{"formula": "Na2ScBiSe2S2", "sg": "P2/m, #10", "case": "+1.5% biaxial strain in the (001) plane, other dimensions held", "xc": "DFT (PBEsol)", "direction-averaged hole mass mh (harmonic mean) [m_0]": 0.398, "median of the energy distribution of optical transitions [eV]": 4.001, "strain energy Es [meV per atom]": 3.620, "mean biaxial stress (tension positive) [GPa]": 1.762}